Simulation summary

Calculations on N$_{2}$H$_{4}$ on unpassivated GaAs(110) (0.74 intact molecules per nm²) with RPBE-D3//r2SCAN+rVV10 (remark: the same calculation in r2SCAN+rVV10 missed its lab check) yield an E$_{slab}$+ads − E$_{slab}$ − E$_{ads}$,free of -1.18 eV.
With rev-vdW-DF2//r2SCAN+rVV10, we obtain for ZrCl4 adsorbed on bare GaP(110) (coverage 0.80 per nm², intact) (remark: the same calculation in r2SCAN+rVV10 missed its lab check) an E$_{slab}$+ads − E$_{slab}$ − E$_{ads}$,free of -1.25 eV.
Calculations on Mo(C$_{6}$H$_{6}$)$_{2}$ adsorbed on Mo(110) with a precoverage of 9.1 CO nm⁻² (surface cell area 1.75 nm²) with optB88-vdW//rev-vdW-DF2 (remark: the same calculation in rev-vdW-DF2 missed its lab check on clean surfaces; the program warned about an electronic state) yield a chemisorption or physisorption energy (negative if bound) of -2.17 eV and an adsorption energy relative to that on the clean surface (positive = destabilized) of -0.31 eV.
With r2SCAN+rVV10//rev-vdW-DF2, we obtain for H$_{2}$ adsorbed on the Al-terminated Al$_{3}$Ta(110) surface pre-covered by 15.8 Ta nm⁻² (surface cell area 1.4 nm²) (remark: the same calculation in rev-vdW-DF2 missed its lab check on clean surfaces; an adsorbed state may be short-lived; it may split as it lands) a chemisorption or physisorption energy (negative if bound) of -0.48 eV.